First-principles data

At the GGA-PBEsol level, Y3ScO6 [#148] (+1.5% isotropic strain within the (10-10) plane) shows a m_e* of 0.54 m_0.
According to M11, Pb2Cd3SnTe6 [P3m1] (remark: doubtful: the step to a band edge, which was taken from another method's bands, may not hold here) has a calculated E_g^dir of 4.681 eV.
According to HISS, C13H10N4O5 [C2] (+3% biaxial strain in the (010) plane) has a calculated band gap of 3.40 eV.
According to rSCAN, Ti3VAl2N2 [P-3m1] (P-3m1 order with 0% unlike pairs) has a DOS near E_F (about ±0.4 eV) of 0.468 states/eV per atom.
At the HSEsol level, a two-dimensional structure of SnHfS2Se2 (remark: doubtful: so small a gap may close between the k-points) shows a calculated band gap of 0.06 eV.
According to LDA, Ti6CoNi [P-6m2] (remark: doubtful: it includes the strain energy of another functional's geometry) has a ΔE_f of 0.00 eV/atom.
At the LDA level, Ga4AlAs5 [I-4] shows a m_e* of 0.05 m_0.
At the MACE-MPA-0 (machine-learned potential) level, Ca2Mg2SiGe [Pmc21] (remark: without LO-TO splitting) shows a highest phonon wavenumber at q = 0 (without LO–TO splitting) of 263 cm^-1.